First-principles data

We ran DFT-HSE06 on S substituting for Cl in CsClF2 (R-3m) (1 in 8) (remark: doubtful: it relaxed to a cell whose proportions differ from the given one's by over 8%) and found that its theoretical widest DOS gap near the Fermi level EF is 2.938 eV, its theoretical gap between the highest occupied and lowest unoccupied levels is 0.000 eV, its total spin moment ms of the cell is 1 μ_B and its maximum local spin moment is 0.402 μ_B.
When a neutral S-on-Te antisite in MgCdSTe (Pmm2) (32-atom cell, from the pure elements) is calculated with DFT-PBEsol, the defect formation enthalpy ΔHf is -0.86 eV.
When Cu3NiPt2(001) surface (I41/amd) (slab thickness = 16.5 Å) is calculated with DFT-HSE06, the theoretical E_gap is 0.00 eV.
When AsAuTe(010) surface (Cm) (slab thickness = 4.0 Å) is calculated with DFT-PBEsol, the WF is 3.92 eV.